Calculated properties

Al(Me-amd)(CH3)2 adsorbed on Ni(111) (Me-amd: N,N'-dimethylacetamidinate) was studied in rev-vdW-DF2, where its shortest bond from adsorbate Al to surface Ni equals 2.52 Å, its shortest bond from adsorbate N to surface Ni equals 1.94 Å, its Al-C bond length within the adsorbate equals 2.00 Å, its Al-N bond length within the adsorbate equals 2.06 Å, its longest C-N bond length within the adsorbate equals 1.48 Å and its C-C bond length within the adsorbate equals 1.50 Å. Al(C2H5)2Cl adsorbed on Al/Ni-terminated NiAl(110) was studied in rev-vdW-DF2, where its shortest bond from adsorbate Al to surface Ni equals 2.48 Å, its shortest bond from adsorbate Al to surface Al equals 3.12 Å, its shortest bond from adsorbate Cl to surface Al equals 2.37 Å, its longest Al-C bond length within the adsorbate equals 2.00 Å, its longest C-C bond length within the adsorbate equals 1.54 Å and its Al-Cl bond length within the adsorbate equals 2.38 Å.